Rb2TeBr6 (I4/m) was studied in PBEsol (remark: without LO-TO splitting), where its top zone-centre optical mode equals 194 1/cm.

Within r2SCAN, Ba2O8IBr3 (C2) is found to have a crystallographic density Dx of 4.569 g/cm³, a mean nearest-neighbour distance of 1.906 Å, a unit cell dimension a of 6.450 Å, a length of lattice vector b of 13.82 Å, a c-axis length of 6.271 Å and an angle β between the conventional lattice vectors a and c of 90.53 deg.

Within BEEF-vdW, Ca4Cd4SiGe3 (I4mm) (remark: doubtful: it includes the strain energy of another functional's geometry) is found to have an excess enthalpy over a mechanical mixture of P4/nmm CaCdGe and P4/nmm CaCdSi of 0.610 meV/atom.

Rb2AuCl (R-3m) was studied in PBEsol (remark: without LO-TO splitting), where its top zone-centre optical mode equals 118 1/cm.